Simulation summary

Formula  Symmetry  Theory  Remark  Result
orthorhombic KInH<sub>2</sub>  Cmcm, no. 63  GGA-PBEsol  doubtful  hole mass (harmonic mean over directions) 0.158 m_e
β-Sn<sub>3</sub>N<sub>4</sub>  -  r²SCAN  doubtful  hole mass (harmonic mean over directions) 2.594 m_e
monoclinic ordered AlP<sub>0.25</sub>As<sub>0.75</sub>  Pm, no. 6  r²SCAN  -  hole mass (harmonic mean over directions) 0.355 m_e; shear modulus (Hill average) 45.56 GPa; Young's modulus (Hill average) 114.8 GPa; Poisson's ratio (Hill average) 0.260; Vickers hardness (empirical estimate) 6.879 GPa
Al4BP5  R3m  LAK  -  hole mass (harmonic mean over directions) 0.384 m_e
triclinic ordered WOI<sub>2.5</sub>Br<sub>1.5</sub>  P1, no. 1  r2SCAN+rVV10  doubtful  hole mass (harmonic mean over directions) 0.780 m_e
orthorhombic Ba<sub>4</sub>SeSH<sub>4</sub>  Cmmm, no. 65  MS2  doubtful  hole mass (harmonic mean over directions) 2.462 m_e
monoclinic Hf<sub>2</sub>ZrSe<sub>4</sub>S<sub>2</sub>  Cm, no. 8  r2SCAN+D3(BJ)  -  hole mass (harmonic mean over directions) 0.735 m_e
orthorhombic Li<sub>2</sub>PbGeSe<sub>2</sub>S<sub>2</sub>  Fmm2, no. 42  r²SCAN  doubtful  hole mass (harmonic mean over directions) 0.667 m_e
K2Al2Se3Te  C2  rMGGAC  -  hole mass (harmonic mean over directions) 0.888 m_e
monoclinic NaLiCdI<sub>4</sub>  P2/m, no. 10  r2SCAN+D3(BJ)-ATM  doubtful  hole mass (harmonic mean over directions) 0.939 m_e
DyNi2O6  P-31m  TASK  -  hole mass (harmonic mean over directions) 2.170 m_e; largest spin moment on one atom 5.094 μB
orthorhombic Sr<sub>2</sub>MgSb<sub>2</sub>  Cmc2<sub>1</sub>, no. 36  TASK  -  hole mass (harmonic mean over directions) 0.667 m_e